First-principles data

r2SCAN predicts that an In atom (bonded to 5 O; 3.95 Å from the defect) at an O vacancy holding two H (charge +2; as one H on metal and a hydroxyl; the missing O was bonded to 1 In, 1 Ga and 1 Zn; nearest metals In at 2.0 Å, Ga at 2.0 Å, Zn at 2.5 Å, Zn at 2.9 Å and Ga at 2.9 Å) in a-InGaZnO4 model prepared by cooling at 3 K/ps (remark: not checked against measurements; a learned potential made the glass; without the cell's charged background, about 0.2 eV higher per unit of positive charge; with the core hole its sign may differ) has an In 1s XPS binding energy shift (initial-state approximation) referenced to the mean of all In sites in the defect-free film of 0.01 eV and an initial-state In 1s core-level shift (CLS) from the same atom's binding energy in the pristine structure of -0.06 eV.